Calculated properties

With HSE06, we obtain for CrIrF<sub>6</sub> (R-3) an electronic permittivity of 3.02, a refractive index of 1.74, a birefringence of 0.045, a reflectance below the gap of 0.072 and an electronic polarisability of 9.07 Å³ per formula unit.
Calculations on holes in ZnSb2O4 (P42/mbc) with r2SCAN+SOC yield a Seebeck coefficient at 600 K (doping 1e+18 per cm³) of 788 μV/K, a Seebeck coefficient at 600 K (doping 1e+19 per cm³) of 590 μV/K, a Seebeck coefficient at 600 K (doping 1e+20 per cm³) of 392 μV/K and a Seebeck coefficient at 600 K (doping 1e+21 per cm³) of 201 μV/K.